Computed values

## rhombohedral Nb<sub>2</sub>MoC<sub>2</sub>Cl<sub>2</sub> in R-3m
r2SCAN+rVV10 results
remark: the magnetic order is undecided
net magnetization: 0.06 μB per atom

## tetragonal Ba<sub>4</sub>SrFeOs<sub>2</sub>O<sub>12</sub> in P4
r2SCAN+U results
net magnetization: 0.20 μB per atom

## tetragonal MgAlSiBAs<sub>4</sub> in I-4
DFT (r2SCAN) results
net magnetization: 0.00 μB per atom

## rhombohedral KSc<sub>2</sub>Te<sub>4</sub> in R-3m
DFT (r2SCAN) results
net magnetization: 0.00 μB per atom

## monoclinic Sn<sub>2</sub>OF<sub>5</sub> in C2
DFT (r2SCAN) results
net magnetization: 0.00 μB per atom

## Li5Cu2Al2 in P-3m1
DFT (r2SCAN) results
net magnetization: 0.00 μB per atom

## beta1-V<sub>2</sub>H
DFT (r2SCAN) results
net magnetization: 0.00 μB per atom

## monoclinic ordered Ge<sub>3</sub>Sb<sub>1.5</sub>As<sub>0.5</sub> in Pm
r2SCAN+rVV10 results
net magnetization: 0.00 μB per atom

## Pb4PdS4 in R3m
rev-vdW-DF2 results
net magnetization: 0.00 μB per atom

## orthorhombic WRh<sub>2</sub> in Immm
DFT (r2SCAN) results
net magnetization: 0.00 μB per atom

## rhombohedral ordered In<sub>1.5</sub>Ga<sub>0.5</sub>O<sub>3</sub> in R-3
hybrid DFT (HSE06) results
net magnetization: 0.00 μB per atom

## Cu4Mg2HfTiO8 in C2
DFT (r2SCAN) results
net magnetization: 0.00 μB per atom

## orthorhombic ordered Mg<sub>0.5</sub>Cd<sub>2.5</sub>As<sub>2</sub> in Pmmn
r2SCAN+rVV10 results
net magnetization: 0.00 μB per atom

## orthorhombic La<sub>6</sub>TiRu<sub>2</sub>N<sub>9</sub> in Immm
DFT (r2SCAN) results
net magnetization: 0.00 μB per atom

## Pb6SnAs7 in R-3
DFT (r2SCAN) results
net magnetization: 0.00 μB per atom

## tetragonal LaYO<sub>2</sub>Te in I4mm
DFT (r2SCAN) results
net magnetization: 0.00 μB per atom

## orthorhombic InCl<sub>2</sub>F in Immm
r2SCAN+rVV10 results
net magnetization: 0.00 μB per atom

## cubic SrThAs<sub>2</sub> in Fd-3m
r2SCAN+rVV10 results
net magnetization: 0.00 μB per atom

## orthorhombic Mn<sub>5</sub>SiO<sub>12</sub> in Cmmm
r2SCAN+U results
net magnetization: 0.00 μB per atom

## orthorhombic Cs<sub>4</sub>FeRuO<sub>6</sub> in Amm2
r2SCAN+U results
remark: the magnetic order is undecided
net magnetization: 0.33 μB per atom

## orthorhombic BaNb<sub>3</sub>O<sub>8</sub> in Amm2
DFT (r2SCAN) results
remark: the magnetic order is undecided
net magnetization: 0.05 μB per atom

## monoclinic Ba(IO<sub>3</sub>)<sub>2</sub> in C2
r2SCAN+rVV10 results
net magnetization: 0.00 μB per atom

## orthorhombic Sc<sub>2</sub>BiTe in Pbcm
r2SCAN+rVV10 results
net magnetization: 0.00 μB per atom

## monoclinic NaPbMgInSe<sub>4</sub> in P2/m
DFT (r2SCAN) results
net magnetization: 0.00 μB per atom